Computed values

Rh (No. 225), substitutional Ge solute on the Rh site at a coherent (111) twin boundary; RPBE on r²SCAN geometries (remark: not checked against measurements); segregation energy at the site closest to the fault plane (negative = bound) -0.054 eV; segregation energy at the lowest-energy site near the fault (negative = bound) -0.048 eV
amorphous In-Ga-O with In:Ga = 1:5, Ga atom (bonded to 4 O; 2.97 Å from the defect) at an O vacancy (charge 0; the missing O was bonded to 1 In and 3 Ga; nearest metals Ga at 1.3 Å, In at 2.2 Å, Ga at 2.4 Å, Ga at 3.0 Å and In at 3.5 Å); HSE06 on r²SCAN geometries (remark: such values missed their lab check; a learned potential made the glass); gallium-71 quadrupolar coupling C_Q 13.7 MHz
cubic Y₂O₃, defect pair of a germanium dopant on an yttrium site and a nitrogen dopant on an oxygen site, charge +4, C1 symmetry, local vibrational mode: the highest of 4 found about its light atoms; HSE06 at r²SCAN's lattice (remark: its lab check passed, but had no case like this); harmonic vibrational frequency 987 cm-1
amorphous SiO₂ with 4.1 F atoms/nm², surface Si atom (bonded to F and 2 O, and to O of the adsorbate; 1.2 Å below the adsorbate-free surface's top heavy atom) beside reacted butanal (inserted into a surface Si-O bond), adsorbed at a surface density of 0.69 × 10¹⁴ per cm²; r²SCAN+rVV10 (remark: one small patch, and a learned potential made the glass; the surface is metastable, as it has a lower form; other products may be lower); bonded Si–F distance 1.57 Å; shortest Si-O bond distance 1.60 Å; longest Si–O bond 1.61 Å; distance from surface Si to the bonded O atom of the adsorbate 1.60 Å
clean AlN(101̄0) slab, surface Al atom (bonded to 3 N, and to Cl of the adsorbate; level with the adsorbate-free surface's top heavy atom; Al-N 1.85 to 1.91 Å, Al-adsorbate Cl 2.34 Å; one of 2 alike) beside reacted AlCl3 (split into AlCl2 (on Al and N) and Cl (on Al)), adsorbed at a surface density of 1.08 × 10¹⁴ per cm²; PBEsol ΔSCF on r²SCAN+rVV10 geometries (remark: its lab check passed, but had no case like this; other products may be lower); XPS chemical shift of Al 2p3/2 from the substrate component 1.16 eV
diamond-cubic Ge (Fd-3m) with 3.12% of its atoms replaced by Sn (1.4×10²¹ cm⁻³), neutral dopants on a regular lattice, r2SCAN cell of the dopant-free crystal, SOC off, L valley used for the CBM; DFT (r2SCAN) (remark: not checked against measurements); no. of free carriers per dopant (host conduction or valence band) 0.00
fluorine interstitial in the subsurface region of W(110), 1.8 fluorine atoms per nm², in the most stable of the sites lying 2.15 to 4.3 Å under the surface; BEEF-vdW on rescaled rev-vdW-DF2 geometries (remark: the same calculation in rev-vdW-DF2 missed its lab check on pure metals); F absorption energy relative to gas-phase HF − ½ H₂ (negative = exothermic) 5.44 eV; E_rel with respect to F_ads 6.61 eV
NbAs (No. 109), isolated [110] nanowire with a diameter of 0.61 nm, made, 8 atoms/cell, cell formula Nb₄As₄, 300 K, I ∥ wire axis; DFT (r2SCAN) (remark: not checked against measurements; partly reconstructed from the ideal cut); G_ball 3.00 G₀; G_ballistic/A 0.804 ×10¹⁵ S/m²; conductance per unit cross section relative to bulk in the ballistic limit 14.3; σ/σ_bulk (same constant τ) 28.4
unsupported ultrathin film of rutile-phase TiO₂ (P42/mnm) consisting of 10 cation planes parallel to (001), in-plane cell optimized, areas taken as A_0 (as cut), no surface passivation; PBEsol on r²SCAN+rVV10 geometries (remark: not checked against measurements); surface energy σ (mean of both faces) 1.31 J m-2; magnitude of the vacuum-level offset between the two faces 0.00 eV
triclinic RhBi₂, structure optimized with r2SCAN, axes chosen so that c > b > a; PBEsol + Boltzmann transport with a constant relaxation time (remark: the same calculation in r2SCAN missed its lab check on Hall coefficients for a constant mean free path; without dispersion, so weakly bound layers or chains may lie too far apart; a component's sign depends on the scattering that is assumed); ordinary R_H at 295 K (low-field limit, directional average, negative if electron-like) 5.64 ×10⁻¹⁰ m³/C
H-terminated Si(111) (one H per top Si atom) with 2.6 H per nm² replaced by Br, removal of one surface atom as SiBr(g), surface unit cell of 1.15 nm²; rev-vdW-DF2//r²SCAN+rVV10 (remark: not checked against measurements; an upper bound); removal energy of the most easily removed site found, with surface species providing any ligands 5.84 eV
extra H2O (molecular or dissociated to form two hydroxyls) in amorphous InGaZnO₄, at a site beside a void where it rests at charge 0 as two hydroxyls, with O bonded to Zn at 1.92 Å, In at 2.11 Å, Zn at 2.24 Å, and O bonded to Ga at 1.96 Å, Zn at 2.17 Å, Ga at 2.20 Å; HSE06 (relaxed in HSE06) (remark: a learned potential made the glass; not checked against measurements, and a related check on crystals missed; one site in one model); dissociation energy ΔE_diss (intact molecule → two hydroxyls) -0.45 eV
C (No. 227), cleavage fracture on (111) planes, cleaved between atomic layers spaced 1.54 Å apart; DFT (r2SCAN); cleavage stress σ at an opening of 1.4 Å (unrelaxed) 22.8 GPa; cleavage stress σ at an opening of 1.9 Å (unrelaxed) 7.55 GPa; cleavage stress σ at an opening of 2.6 Å (unrelaxed) 1.93 GPa; cleavage stress σ at an opening of 3.6 Å (unrelaxed) 0.46 GPa
m-phase HfO₂ with P21/c symmetry, at the equilibrium lattice parameters; DFT (LDA) (remark: not checked against measurements); E − E_Pca2_1 -49.6 meV per formula unit
bare TiSi₂ (C54) (001), reaction BuSH → SBu* + H* (by S-H scission; BuSH = butanethiol), 1.57 nm² surface unit cell; r²SCAN+rVV10 (remark: not checked against measurements; the slab has a lower form); reaction energy from the separated reactants to the adsorbed products -2.25 eV
Ti₅Si₃ (No. 193), V_Ti–V_Si complex; RPBE (remark: the same calculation in r2SCAN missed its lab check on diffusion in compounds; uses lower magnetic states in which it wasn't relaxed); effective energy of formation of the defect at 300 °C, stoichiometric crystal 4.02 eV
gas-phase reaction Cu(nacnac)(N2) → Cu(nacnac) + N2, nacnac: N,N'-dimethyl-2,4-pentanediiminato; a collision-limit estimate on CCSD(T)//PBE0-D3(BJ) (remark: not checked against measurements; at the collision or kT/h limit); upper-limit estimate of log10(k_∞ / s⁻¹) at T = 400 °C 13.1
Ti (No. 194), Ag_Ti at the (0001) I2 stacking fault; PBEsol on r²SCAN geometries (remark: not checked against measurements); segregation energy at the site closest to the fault plane (negative = bound) -0.217 eV
non-crystalline In–Ga–Zn oxide with [In]:[Ga]:[Zn] = 4:1:1, O atom (bonded to 2 In and 1 Ga; 3.19 Å from the defect) at an O vacancy holding two H (charge +2; as one H on metal and a hydroxyl; the missing O was bonded to 3 In and 1 Ga; nearest metals In at 2.2 Å, In at 2.2 Å, In at 2.3 Å, Ga at 2.4 Å and In at 3.1 Å); DFT (r2SCAN) (remark: not checked against measurements; a learned potential made the glass; without the cell's charged background, about 0.2 eV higher per unit of positive charge; with the core hole its sign may differ); O 1s BE shift (initial state only) vs. mean O BE of the defect-free film 0.00 eV; O 1s BE shift (initial state only, same atom, defective minus pristine) 0.18 eV
adsorbate-free Mo(110), Pt atom (bonded to 3 C, and to 3 Mo of the surface) of intact adsorbed Pt(MeCp)Me3, adsorbed at a surface density of 0.89 × 10¹⁴ per cm²; r²SCAN ΔSCF on r²SCAN+rVV10 geometries (remark: not checked against measurements; partly dissociated, with a bond stretched by over 18%; less sure for a transition metal in a compound); core-level Pt 4f7/2 binding-energy shift (relative to Pt bonded to 8 C in gaseous Pt(MeCp)Me3, after adding the adsorbate-free surface's work function) -1.84 eV; initial-state part of the Pt 4f7/2 shift (relative to Pt bonded to 8 C in gaseous Pt(MeCp)Me3, after adding the adsorbate-free surface's work function) 0.89 eV; final-state (screening) part of the Pt 4f7/2 shift (relative to Pt bonded to 8 C in gaseous Pt(MeCp)Me3, after adding the adsorbate-free surface's work function) -2.73 eV
W_Mo defect in a free-standing 2H-MoTe₂ monolayer; rev-vdW-DF2; equilibrium charge state at midgap 0.00 e
the reaction Al(CH3)3F* + TaF4* → Al(CH3)2F* + Ta(CH3)F4* on Al-terminated Al3Ta(110); RPBE//rev-vdW-DF2 (remark: this method puts whole depositions too far uphill); energy change of the surface reaction, each species adsorbed on its own -0.02 eV
4H-SiC, lead dopant on a silicon site, 4H phase, 1×10²⁰ cm⁻³ neutral defects on Si h sites; r²SCAN + T-matrix and Boltzmann transport (remark: this method missed its lab check); average phonon-defect relaxation rate 1/τ at 2 THz, force-constant change only 0.032 ns⁻¹; average phonon-defect relaxation rate 1/τ at 3 THz, force-constant change only 0.20 ns⁻¹; average phonon-defect relaxation rate 1/τ at 4 THz, force-constant change only 0.88 ns⁻¹; average phonon-defect relaxation rate 1/τ at 6 THz, force-constant change only 12 ns⁻¹; average phonon-defect relaxation rate 1/τ at 8 THz, force-constant change only 93 ns⁻¹; average phonon-defect relaxation rate 1/τ at 12 THz, force-constant change only 35 ns⁻¹
clean ruthenium (0001) surface, reaction Ru(cymene)(chd) → Ru(cymene)* + chd* (Ru(cymene)(chd) = (1,3-cyclohexadiene)(p-cymene)ruthenium) at a full inhibitor layer of (dimethylamino)trimethylsilane (bound by SiMe3(NMe2) → SiC5H14N* + ½ H2; 1.9 per nm²), less one molecule per cell,, 10 Pa gas pressure, 1.57 nm² cell; transition-state theory on optB88-vdW//r²SCAN+rVV10 (remark: not checked against measurements; a spectator ligand has slipped on or left its metal; an unconfirmed saddle; the product can fall back, so it assumes a further step that takes 1 s; with estimated vibrations); common logarithm of the net per-site reaction rate in s⁻¹ at 150 °C, competition from other reactions ignored -3.3; common logarithm of the net per-site reaction rate in s⁻¹ at 250 °C, competition from other reactions ignored -2.5; common logarithm of the net per-site reaction rate in s⁻¹ at 350 °C, competition from other reactions ignored -2.2